Compound & Space group & System & Theory & Remark & Surface energy [J/m2] \\
\hline
Na7CaTi8Te16 & P-3m1 & (10-12) surface & r2SCAN meta-GGA & - & 0.34 \\
Heusler MnCo$_2$Si & Fm-3m & (110) slab & r2SCAN meta-GGA & - & 2.41 \\
Re$_3$Tl$_2$Cl$_{18}$ & P1 & (2-10) slab & r2SCAN+rVV10 & may be polar & 0.14 \\
Ga$_4$Mg$_4$Rb$_3$NOF$_{24}$ & Cm & (001) slab & r2SCAN meta-GGA & - & 0.41 \\